amorphous SiO2 surface bearing 4.1 OH groups per nm², reaction O-[C3H9Si]* + Si(OH)(OtBu)3 → O-Si(OtBu)3* + [C3H9Si]OH (Si(OH)(OtBu)3 = tris(tert-butoxy)(hydroxy)silane) at a full inhibitor layer of (dimethylamino)trimethylsilane (bound by SiMe3(NMe2) + H* → SiC3H9* + C2H7N; 2.8 per nm²), at a gas pressure of 10 Pa, in a 1.45 nm² simulation cell; transition-state theory on rev-vdW-DF2//r²SCAN+rVV10 (remark: not checked against measurements; from a constrained structure, not a true saddle; one patch of a glass that a learned potential made; the final products' energy is unknown; the slab has a lower form; with estimated vibrations); log10 of the net rate per site in s⁻¹, ignoring competing reactions (150 °C): -39.5; log10 of the net rate per site in s⁻¹, ignoring competing reactions (250 °C): -32.6; log10 of the net rate per site in s⁻¹, ignoring competing reactions (350 °C): -27.9
Ge(100)-(2×1), with one H on each dimer atom, reaction Ge-H* + MoCl5 → Ge-Cl* + MoHCl4, 1.28 nm² cell, gas at 10 Pa; transition-state theory on optB88-vdW//r²SCAN+rVV10 (remark: r2SCAN+rVV10 missed its lab check on sticking probabilities; a lower path may exist; an electron probably moves on adsorption; with estimated vibrations); log10 of the net rate per site in s⁻¹, ignoring competing reactions (150 °C): 3.2; log10 of the net rate per site in s⁻¹, ignoring competing reactions (250 °C): 2.4; log10 of the net rate per site in s⁻¹, ignoring competing reactions (350 °C): 1.9; log10 of the net rate per site in s⁻¹, ignoring competing reactions (450 °C): 1.6
bare Ru(0001), reaction Al(iBu)3 → C12H26Al* + H* (by C-H scission; Al(iBu)3 = triisobutylaluminium) at a full inhibitor layer of butanethiol (bound by BuSH → C4H9S* + ½ H2; 5.7 per nm²), 1.57 nm² cell, gas at 10 Pa; transition-state theory on rev-vdW-DF2//r²SCAN+rVV10 (remark: not checked against measurements; from a constrained structure, not a true saddle; the final products' energy is unknown; the inhibitors move aside, over an unknown barrier; with estimated vibrations); log10 of the net rate per site in s⁻¹, ignoring competing reactions (150 °C): -39.8; log10 of the net rate per site in s⁻¹, ignoring competing reactions (250 °C): -32.7; log10 of the net rate per site in s⁻¹, ignoring competing reactions (350 °C): -27.8
Si-OH/Ge-H-terminated Si0.5Ge0.5(100), every dimer having OH on its Si and H on its Ge, on alternate sides of the row, reaction O-H* + Hf(NMe2)4 → O-Hf(NMe2)3* + HNMe2 (Hf(NMe2)4 = tetrakis(dimethylamido)hafnium) at a full inhibitor layer of (dimethylamino)trimethylsilane (bound by SiMe3(NMe2) + H* → SiC3H9* + C2H7N; 3.3 per nm²), less one molecule per cell,, at a gas pressure of 10 Pa, in a 1.22 nm² simulation cell; transition-state theory on r²SCAN+rVV10 (remark: not checked against measurements; from a constrained structure, not a true saddle; one random arrangement of the alloy; with estimated vibrations); log10 of the net rate per site in s⁻¹, ignoring competing reactions (150 °C): -0.8; log10 of the net rate per site in s⁻¹, ignoring competing reactions (250 °C): -1.9; log10 of the net rate per site in s⁻¹, ignoring competing reactions (350 °C): -2.6
clean (110) facet of W, reaction C5H7N2* + H2 → IMe + H* at a full inhibitor layer of 1,3-dimethylimidazol-2-ylidene (bound by IMe → C5H7N2* + ½ H2; 3.4 per nm²), at a gas pressure of 10 Pa, in a 1.48 nm² simulation cell; transition-state theory on optB88-vdW//r²SCAN+rVV10 (remark: r2SCAN+rVV10 missed its lab check on layers' densities and losses; the loss may only thin the layer; the saddle may be that of another motion); log10 of the net rate per site in s⁻¹, ignoring competing reactions (150 °C): -10.8; log10 of the net rate per site in s⁻¹, ignoring competing reactions (250 °C): -7.0; log10 of the net rate per site in s⁻¹, ignoring competing reactions (350 °C): -4.5; log10 of the net rate per site in s⁻¹, ignoring competing reactions (450 °C): -2.7
amorphous Al2O3 with 7.2 OH per nm², reaction ZnEt2 → ZnEt* + Et* (ZnEt2 = diethylzinc), 1.11 nm² cell, gas at 10 Pa; transition-state theory on optB88-vdW//r²SCAN+rVV10 (remark: r2SCAN+rVV10 missed its lab check on sticking probabilities; an approximate top, which may be no true saddle; one patch of a glass that a learned potential made; other bonds change too; the product can fall back, so it assumes a further step that takes 1 s; the slab has a lower form; with estimated vibrations); log10 of the net rate per site in s⁻¹, ignoring competing reactions (150 °C): -13.4; log10 of the net rate per site in s⁻¹, ignoring competing reactions (250 °C): -13.5; log10 of the net rate per site in s⁻¹, ignoring competing reactions (350 °C): -13.6; log10 of the net rate per site in s⁻¹, ignoring competing reactions (450 °C): -13.6
amorphous HfO2 slab terminated by 6.7 F per nm², reaction MoO2Cl2 → MoO2Cl* + Cl* at a full inhibitor layer of butanethiol (bound by BuSH + F* → C4H9S* + HF; 4.2 per nm²), at a gas pressure of 10 Pa, in a 1.19 nm² simulation cell; transition-state theory on HSE06-D3(BJ)//r²SCAN+rVV10 (remark: not checked against measurements; from a constrained structure, not a true saddle; one patch of a glass that a learned potential made; other bonds change too; the product can fall back, so it assumes a further step that takes 1 s; the slab has a lower form; with estimated vibrations); log10 of the net rate per site in s⁻¹, ignoring competing reactions (250 °C): -10.7; log10 of the net rate per site in s⁻¹, ignoring competing reactions (400 °C): -11.3; log10 of the net rate per site in s⁻¹, ignoring competing reactions (550 °C): -11.6
clean (100)-oriented TiN surface, reaction Mn(iPr-amd)2 → Mn(iPr-amd)* + iPr-amd* (Mn(iPr-amd)2 = bis(N,N'-diisopropylacetamidinato)manganese), at a gas pressure of 10 Pa, in a 1.78 nm² simulation cell; transition-state theory on rev-vdW-DF2//r²SCAN+rVV10 (remark: this method missed its lab check on sticking probabilities; from a constrained structure, not a true saddle; the product can fall back, so it assumes a further step that takes 1 s; with estimated vibrations); log10 of the net rate per site in s⁻¹, ignoring competing reactions (150 °C): 3.1; log10 of the net rate per site in s⁻¹, ignoring competing reactions (250 °C): 4.0; log10 of the net rate per site in s⁻¹, ignoring competing reactions (350 °C): 1.9; log10 of the net rate per site in s⁻¹, ignoring competing reactions (450 °C): -0.8
Mo native oxide, modeled as a-MoO3 with 4.1 OH/nm², reaction [C2H5O]* + Ru(tmm)(CO)3 → [C2H5O]Ru(tmm)(CO)2* + CO (Ru(tmm)(CO)3 = tricarbonyl(trimethylenemethane)ruthenium) at a full inhibitor layer of ethanol (bound by EtOH + OH* → C2H5O* + H2O; 3.4 per nm²), at a gas pressure of 10 Pa, in a 1.46 nm² simulation cell; transition-state theory on optB88-vdW//r²SCAN+rVV10 (remark: not checked against measurements; a higher saddle may lie on the way; a structure isn't fully relaxed; no saddle was found; one patch of a glass that a learned potential made; the products lie above the transition state; with estimated vibrations); log10 of the net rate per site in s⁻¹, ignoring competing reactions (150 °C): -10.8; log10 of the net rate per site in s⁻¹, ignoring competing reactions (250 °C): -8.3; log10 of the net rate per site in s⁻¹, ignoring competing reactions (350 °C): -6.7
clean (110) facet of Mo, reaction C4H11OSi* → CH3* + C3H8OSi* at a full inhibitor layer of methoxytrimethylsilane (bound by SiMe3(OMe) → SiC4H11O* + ½ H2; 2.6 per nm²), 1.54 nm² supercell; transition-state theory on optB88-vdW//r²SCAN+rVV10 (remark: r2SCAN+rVV10 missed its lab check on layers' densities and losses; a higher saddle may lie on the way; faster ways of decomposing weren't searched; other bonds change too; the product can fall back, so it assumes a further step that takes 1 s; the products may lie far above their lowest places; with estimated vibrations); log10 of the net rate per site in s⁻¹, ignoring competing reactions (150 °C): -2.8; log10 of the net rate per site in s⁻¹, ignoring competing reactions (250 °C): -2.4; log10 of the net rate per site in s⁻¹, ignoring competing reactions (350 °C): -2.1; log10 of the net rate per site in s⁻¹, ignoring competing reactions (450 °C): -1.9
hydroxylated wurtzite ZnO(0001), with 5.6 bridging OH per nm², reaction O-H* + HfCl4 → O-HfCl3* + HCl at a full inhibitor layer of aniline (bound by aniline + OH* → C6H6N* + H2O; 4.9 per nm²), less one molecule per cell,, 1.44 nm² cell, gas at 10 Pa; transition-state theory on rev-vdW-DF2//r²SCAN+rVV10 (remark: not checked against measurements; from a constrained structure, not a true saddle; other bonds change too; the polar slab has an unscreened field; the reference layer relaxed to a lower form; the true top may be higher; with estimated vibrations); log10 of the net rate per site in s⁻¹, ignoring competing reactions (150 °C): -13.5; log10 of the net rate per site in s⁻¹, ignoring competing reactions (250 °C): -11.1; log10 of the net rate per site in s⁻¹, ignoring competing reactions (350 °C): -9.5
bare Ir(111), reaction MoO2Cl2 → MoO2Cl* + Cl* at a full inhibitor layer of aniline (bound by aniline → aniline*; 1.3 per nm²), less one molecule per cell,, 1.59 nm² cell, gas at 10 Pa; transition-state theory on rev-vdW-DF2//r²SCAN+rVV10 (remark: not checked against measurements; an unconfirmed saddle; the product can fall back, so it assumes a further step that takes 1 s; with estimated vibrations); log10 of the net rate per site in s⁻¹, ignoring competing reactions (250 °C): 2.0; log10 of the net rate per site in s⁻¹, ignoring competing reactions (400 °C): 1.7; log10 of the net rate per site in s⁻¹, ignoring competing reactions (550 °C): 0.1
clean (111) facet of Cu, reaction C5H7N2* + H2O → IMe + OH* at a full inhibitor layer of 1,3-dimethylimidazol-2-ylidene (bound by IMe → C5H7N2* + ½ H2; 3.4 per nm²), at a gas pressure of 10 Pa, in a 1.48 nm² simulation cell; transition-state theory on optB88-vdW//r²SCAN+rVV10 (remark: r2SCAN+rVV10 missed its lab check on layers' densities and losses; the loss may only thin the layer); log10 of the net rate per site in s⁻¹, ignoring competing reactions (150 °C): -4.1; log10 of the net rate per site in s⁻¹, ignoring competing reactions (250 °C): -3.2; log10 of the net rate per site in s⁻¹, ignoring competing reactions (350 °C): -2.6; log10 of the net rate per site in s⁻¹, ignoring competing reactions (450 °C): -2.1
amorphous WO3 with 4.1 OH per nm² (a model of tungsten's native oxide), carrying the product of O-H* + Ru(EtCp)(NC4H4) → O-Ru(EtCp)* + pyrrole, reaction Ru(EtCp)* + H2 → RuH* + EtCpH, at a gas pressure of 10 Pa, in a 1.46 nm² simulation cell; transition-state theory on HSE06-D3(BJ)//r²SCAN+rVV10 (remark: not checked against measurements; a lower path may exist; a structure isn't fully relaxed; includes a rearrangement of the surface; one patch of a glass that a learned potential made; the product can fall back, so it assumes a further step that takes 1 s; the reference surface relaxed to a lower form; with estimated vibrations); log10 of the net rate per site in s⁻¹, ignoring competing reactions (150 °C): -15.0; log10 of the net rate per site in s⁻¹, ignoring competing reactions (250 °C): -14.3; log10 of the net rate per site in s⁻¹, ignoring competing reactions (350 °C): -13.8; log10 of the net rate per site in s⁻¹, ignoring competing reactions (450 °C): -13.5
Si(100)-2×1:H, with a single H on every dimer atom, reaction Hf(OiPr)4 → HfC12H28O4(H)* (in which the surface's Si-H bond parts, with what it took from the surface in brackets; Hf(OiPr)4 = tetraisopropoxohafnium), at a gas pressure of 10 Pa, in a 2.36 nm² simulation cell; transition-state theory on ωB97M-V//r²SCAN+rVV10 (remark: r2SCAN+rVV10 missed its lab check on sticking probabilities; other bonds change too; the product can fall back, so it assumes a further step that takes 1 s; with estimated vibrations); log10 of the net rate per site in s⁻¹, ignoring competing reactions (150 °C): -8.5; log10 of the net rate per site in s⁻¹, ignoring competing reactions (250 °C): -10.1; log10 of the net rate per site in s⁻¹, ignoring competing reactions (350 °C): -11.2; log10 of the net rate per site in s⁻¹, ignoring competing reactions (450 °C): -11.9
amorphous Ta2O5 surface bearing 4.7 OH groups per nm², reaction O-H* + Ru(EtCp)(dmpd) → O-Ru(EtCp)* + Hdmpd (Ru(EtCp)(dmpd) = (2,4-dimethylpentadienyl)(ethylcyclopentadienyl)ruthenium), at a gas pressure of 10 Pa, in a 1.27 nm² simulation cell; transition-state theory on optB88-vdW//r²SCAN+rVV10 (remark: r2SCAN+rVV10 missed its lab check on sticking probabilities; a lower path may exist; one patch of a glass that a learned potential made; the product can fall back, so it assumes a further step that takes 1 s; the saddle may be that of another motion; the slab has a lower form); log10 of the net rate per site in s⁻¹, ignoring competing reactions (250 °C): -1.9; log10 of the net rate per site in s⁻¹, ignoring competing reactions (350 °C): -0.6; log10 of the net rate per site in s⁻¹, ignoring competing reactions (450 °C): 0.2